* gaseous S2Cl2, name: disulfur dichloride: binary-encounter-Bethe (BEB) theory on Hartree-Fock orbitals with an ωB97M-V threshold (remark: not checked against measurements) total EI cross section (70 eV) 12.6 Å², total EI cross section (100 eV) 12.0 Å², total EI cross section (200 eV) 9.20 Å², total EI cross section (500 eV) 5.23 Å², total EI cross section (1000 eV) 3.12 Å²
* gas-phase reaction Al(N(CH3)2)2(dmap) → AlH(N(CH3)2)(dmap) + CH3NCH2, dmap: 1-dimethylamino-2-propoxide: optB88-vdW//PBE0-D3(BJ) (remark: not checked against measurements) 298 K enthalpy of reaction 150.8 kJ mol⁻¹
* amorphous multicomponent oxide with In, Ga and Zn cations in a mole ratio of 10:1:1, O atom (neighbours Ga at 1.84 Å (which has 3 O), In at 2.09 Å (5 O), In at 2.27 Å (6 O); 2.98 Å from the defect) at an O vacancy (charge +1; the missing O was bonded to 2 Ga and 1 Zn; nearest metals Ga at 1.8 Å, Ga at 1.9 Å, Zn at 2.1 Å, Ga at 3.2 Å and In at 3.5 Å): HSE06 on r²SCAN geometries (remark: not checked against measurements; a learned potential made the glass; it may ionize in a larger cell; this form is never the stable one in HSE06) isotropic component of the ¹⁷O hyperfine tensor -45.6 MHz, principal value of A(¹⁷O) with the smallest magnitude -33.3 MHz, intermediate-magnitude ¹⁷O A-tensor principal component -33.4 MHz, ¹⁷O hyperfine principal value (largest in magnitude) -70.1 MHz
* underdense amorphous InGaZnO4 of density 5.24 g/cm³, O atom (neighbours Ga at 1.81 Å (which has 4 O), Zn at 1.93 Å (5 O), In at 2.20 Å (4 O); 2.78 Å from the defect) at interstitial H (charge -1; as H on metal; nearest metals In at 1.8 Å, In at 2.8 Å, Ga at 3.0 Å, Zn at 3.2 Å and In at 3.3 Å): r²SCAN ΔSCF (remark: not checked against measurements; a learned potential made the glass; usually not the lowest form at this charge; includes a lasting rearrangement of the glass; without the cell's charged background, about 0.2 eV higher per unit of positive charge) O 1s core-level binding energy shift relative to the O average in the defect-free film -0.47 eV